First-principles data

Crystal, Space group, System, Theory, Remark, Surface energy per unit area [J/m²]
Ni₅RhTi₆, "C2/m, monoclinic", "(100) facet, slab thickness = 6.4 Å", r2SCAN meta-GGA, doubtful: it includes the strain energy of another functional's geometry, 2.06
IrScO₄, "P2₁/c, monoclinic", "(001) facet, slab thickness = 10.6 Å", r2SCAN meta-GGA, -, 1.37
MgCdSSe, Pmn21, "(100) surface, 8.3 Å film", PET-OMAD-S+D3(BJ) (machine-learned potential), -, 0.63
MoGeSi, P4/nmm, "(100) surface, 3.4 Å film", r2SCAN+SOC, doubtful: it includes the strain energy of another functional's geometry, 1.99